Computed values

Within RPBE, germanium (Ge) in P6_3/mmc (hexagonal-diamond structure, in tension along [0001], other stresses relaxed) is found to have a true tensile stress (at 15% tensile strain) of 11.0 GPa, a true tensile stress (at 16.4% tensile strain) of 11.1 GPa, a true tensile stress (at 17.5% tensile strain) of 11.0 GPa, a true tensile stress (at 18.8% tensile strain) of 10.9 GPa and a true tensile stress (at 20% tensile strain) of 10.5 GPa.
boron monoarsenide (BAs) in F-43m (in tension along [221], other stresses relaxed) was studied in PBEsol, where its true tensile stress (at 1% tensile strain) equals 3.13 GPa, its true tensile stress (at 2.5% tensile strain) equals 7.53 GPa, its true tensile stress (at 5% tensile strain) equals 14.0 GPa, its true tensile stress (at 7.5% tensile strain) equals 19.5 GPa, its true tensile stress (at 10% tensile strain) equals 24.0 GPa and its true tensile stress (at 12.5% tensile strain) equals 27.3 GPa.
Within RPBE, an ordered alloy with Cr on 1 of 16 Cu sites in Cu in Fm-3m (neutral Cu15Cr cell of symmetry Im-3m, in tension along [110], other stresses relaxed) is found to have a true tensile stress (at 10% tensile strain) of 3.76 GPa.
Within PBEsol, Rh2Si in Pnma (Co2Si-type structure, axes b < a < c, in tension along [100], other stresses relaxed) is found to have a true tensile stress (at 23.8% tensile strain) of 14.0 GPa, a true tensile stress (at 24.4% tensile strain) of 13.9 GPa and a true tensile stress (at 25% tensile strain) of 13.6 GPa.